With LDA, we obtain for NbWS2Te2 (space group P-6m2) a DOS near EF (about ±0.2 eV) of 0.664 states/eV per atom. Calculations on monoclinic Sn3GeO4 (space group P21) with r²SCAN yield an effective mass of electrons of 0.36 m_0.